Simulation summary

crystal	space group	case	functional	remark	result	experimental value
gaseous GaFBr2⁺	-	doublet, cation of: dibromofluorogallium	ωB97X-D3(BJ)	-	vibrational zero-point energy 0.106 eV	-
Ruddlesden-Popper phase Ba3Zr2O7	-	(001) film at -2% biaxial strain, space group Ccce	PBEsol	not checked against measurements	lowest zone-center optical phonon frequency of the 24-atom cell without LO-TO splitting 56 1/cm; highest optic-mode wavenumber at the Brillouin-zone centre (cell of 24 atoms, LO–TO splitting omitted) 809 1/cm	-
gas-phase dissociation ZnMe2(py) → ZnMe(py) + CH3	-	py: pyridine	B2GP-PLYP-D3(BJ)//ωB97X-D3(BJ)	not checked against measurements	bond strength (BDE, 0 K) 3.02 eV	-
Si(100)-(2×1), with one OH and one H on each dimer, and every OH on the same side of the row versus amorphous SiO2 with 4.1 OH per nm²	-	initial uptake of Mo(CO)6 with no inhibitor, precursor gas at 10 Pa	transition-state theory on HSE06-D3(BJ)//r2SCAN+rVV10 (no better than guessing on published processes)	r2SCAN+rVV10 missed its lab check on sticking probabilities; first steps on ideal surfaces, not a film's selectivity; one patch of a glass that a learned potential made; the slab has a lower form; this approach missed its lab check on selectivity	log10 of the uptake rate on hydroxylated Si over that on SiO2 (150 °C) -6.1; log10 of the uptake rate on hydroxylated Si over that on SiO2 (250 °C) -4.9; log10 of the uptake rate on hydroxylated Si over that on SiO2 (350 °C) -4.1	-
amorphous In-Zn-O with In:Zn = 1:5	-	O atom (bonded to 3 In and 1 Zn; 3.94 Å from the defect) at interstitial H (charge +1; as a hydroxyl; nearest metals Zn at 2.4 Å, Zn at 2.4 Å, Zn at 2.6 Å, Zn at 2.7 Å and Zn at 2.7 Å)	LAK on r2SCAN geometries	such values missed their lab check; a learned potential made the glass	C_Q(¹⁷O) 3.13 MHz	-
amorphous 1:3:2 indium-gallium-zinc oxide	-	Ga atom (neighbours O at 1.81, 1.82 and 1.84 Å; H at 1.69 Å; nearest metal Ga at 2.99 Å; 1.69 Å from the defect) at an O vacancy holding one H (charge +1; as H on metal; the missing O was bonded to 3 Ga; nearest metals Ga at 1.7 Å, Ga at 1.9 Å, Ga at 2.0 Å, Zn at 3.5 Å and Zn at 3.5 Å)	r²SCAN	such values missed their lab check; a learned potential made the glass	⁷¹Ga QCC (C_Q) 22.7 MHz; EFG asymmetry parameter η 0.64	-
the gas-phase reaction Cr(iPr-amd)3 + H2O → Cr(OH)(iPr-amd)2 + HiPr-amd	-	iPr-amd: N,N'-diisopropylacetamidinato	PBE0-D3(BJ)	not checked against measurements	ΔrH(298 K) 56.3 kJ mol⁻¹; molar reaction entropy Δ_rS_m at 298 K and 1 bar 101 J/(mol K)	-
dissociation of gaseous Lu(OH)3⁻ into Lu(OH)2⁻ and OH	-	-	ωB97M-V//ωB97X-D3(BJ)	not checked against measurements	reaction energy for dissociation at 0 K 4.60 eV	-
gas-phase dissociation NbO(OMe)2⁺ → NbO(OMe) + OCH3⁺ (rearranged)	-	-	ωB97M-V//ωB97X-D3(BJ)	not checked against measurements	reaction energy for dissociation at 0 K 4.86 eV	-
NH2 adsorbed on a free monolayer of WSe2	-	coverage 0.66 per nm², intact	ωB97M-V//r2SCAN+rVV10	not checked against measurements	E_slab+ads − E_slab − E_ads,free -0.18 eV	-
the reaction COH* → CO* + H* on Al/Sc-terminated Al3Sc(111)	-	-	rev-vdW-DF2	this method missed its lab check	barrier height from the adsorbed reactant to the transition state 0.55 eV	-
GaN(10-10), with one NH2 on each top Ga and one H on each top N	-	reaction N-H* + MoO2Cl2 → N-MoO2Cl* + HCl (first ligand exchange), 0.99 nm² cell	transition-state theory on ωB97M-V//r2SCAN+rVV10	r2SCAN+rVV10 missed its lab check on barriers; a higher saddle may lie on the way; the products lie above the transition state	log10[k(100 °C)/s⁻¹], starting from the adsorbed state 1.0; log10[k(200 °C)/s⁻¹], starting from the adsorbed state 3.4; log10[k(300 °C)/s⁻¹], starting from the adsorbed state 4.9; log10[k(400 °C)/s⁻¹], starting from the adsorbed state 6.0	-
initially bare Al(110), after adsorbing 17.8 O per nm²	-	0.90 nm² cell	rev-vdW-DF2//r2SCAN+rVV10	a rebuilt layer, which a real surface needn't reach; r2SCAN+rVV10 missed its lab check on level shifts	Φ 4.40 eV; shift in work function (ΔΦ) caused by the surface modification 0.14 eV	-
reaction Ru(hfac)* → Ru(CF3C(O)CC(CF3)O)* + H* on Ru(0001)	-	hfac: hexafluoroacetylacetonate	rev-vdW-DF2	this method missed its lab check	barrier height from the adsorbed reactant to the transition state 0.37 eV	-
(100) face of ZnCl2 in the δ phase	-	reaction Zn(OCH3)2* → Zn vacancy + Zn(OCH3)2(g) at a top Zn atom (originally bonded to 4 Cl), 1.82 nm² slab cell	RPBE//r2SCAN+rVV10	not checked against measurements	energy change on desorption of the etch product 1.77 eV	-
RuAl	Pm-3m	suspended (110)-oriented film, 0.63 nm in thickness,, 3-atomic-layer-thick film	PBEsol on rescaled r2SCAN geometries	this method missed its lab check on elements' work functions	work function Φ 4.81 eV	-
an O vacancy in amorphous InGaZnO4 of low density (4.75 g/cm³)	-	168-atom sample no. 3	HSE06 + transition-state theory with r2SCAN prefactors	a learned potential made the glass; not checked against measurements	activation energy Ea for diffusion of the defect with charge +2 between 100 and 400 °C 1.61 eV; base-10 logarithm of the diffusivity prefactor D0 in cm²/s in the +2 charge state, 100–400 °C 0.2	-
NiSi2	Fm-3m	(111) face, outer planes as cut: Si/Ni/Si/Si at depths of 0.0/0.8/1.6/3.1 Å	optB88-vdW//rev-vdW-DF2	not checked against measurements	vacuum work function 4.8 eV	NiSi2 (Fm-3m): work function = 5.03 eV
triply charged cation [Ru(CH5N)(H2O)5]³⁺ in water	-	octahedral, doublet, ligand bound by 1 amine N; ligand, in any protonation state: methylamine	ωB97M-V/SMD//B3LYP-D4 with no outer waters	-	net atomic charge of ruthenium from intrinsic atomic orbitals 1.40 e; intrinsic atomic orbital charge on the methylamine ligand 0.37 e; average IAO charge per water ligand 0.25 e; highest IAO charge on any H atom 0.458 e; Ru spin population 0.94	-
zincblende ZnO with 4.17% Sr cation substitution	-	no applied stress, one SQS realization with cell contents Zn46Sr2O48	PBEsol	the same calculation in HSE06 missed its lab check	calculated bandgap energy (counting any defect levels) 0.7 eV	-
reaction Mo((CH3)3CN)(N(CH3)2)2* → Mo(N(CH3)2)2* + (CH3)3CN* on Si-terminated hexagonal MoSi2(10-11)	-	-	harmonic transition-state theory on RPBE//rev-vdW-DF2	the saddle has no imaginary mode on a rigid slab	base-10 logarithm of the forward reaction rate constant in s⁻¹ at 200 °C 8.3; base-10 logarithm of the forward reaction rate constant in s⁻¹ at 300 °C 9.1; base-10 logarithm of the forward reaction rate constant in s⁻¹ at 400 °C 9.6; base-10 logarithm of the per-site reverse rate constant in s⁻¹ at 300 °C and unit coverages 2.4	-
amorphous In-Zn-O with In:Zn = 1:2	-	O atom (bonded to 1 In and 3 Zn; 3.10 Å from the defect) at interstitial H (charge -1; as a hydroxyl; nearest metals Zn at 2.4 Å, In at 2.4 Å, In at 2.8 Å, Zn at 3.0 Å and In at 3.0 Å)	r²SCAN	such values missed their lab check; a learned potential made the glass; it may ionize in a larger cell; metals trap two of the electrons, and in HSE06 such forms are almost never as stable as charge +1	C_Q(¹⁷O) -3.54 MHz; EFG asymmetry parameter η 0.19	-
the reaction HCOOH* + F* → HCOO* + HF* on Ir(211)	-	-	harmonic transition-state theory on r2SCAN+rVV10//rev-vdW-DF2	the same calculation in rev-vdW-DF2 missed its lab check on barriers; a lower minimum lies just before the saddle; the saddle is mainly another motion than the bond's breaking	log10 of the forward rate constant in s⁻¹ at 200 °C, per site at unit coverages 12.4; log10 of the forward rate constant in s⁻¹ at 300 °C, per site at unit coverages 12.4; log10 of the forward rate constant in s⁻¹ at 400 °C, per site at unit coverages 12.3	-
polar orthorhombic (Pca21) ZrO2 with La on 12.5% of the cation sites, Ti on 6.25% of the cation sites and compensating vacancies on 3.12% of the O sites	-	stress-free, one quasi-random Zr26La4Ti2O62 cell, single domain, axis 1 the long one and 3 along the polarization as counted from fluorite	r²SCAN	not checked against measurements; the polar phase is strongly distorted	piezoelectric coefficient e31 1.00 C/m2; piezoelectric coefficient e32 -0.69 C/m2; piezoelectric coefficient e15 0.40 C/m2; piezoelectric coefficient e24 1.66 C/m2	-